Computed values

Cr1 Hf1 N1 (space group P4/nmm, No. 129), +1% uniaxial strain along [001]; rev-vdW-DF2; calculated band gap: 0.0 eV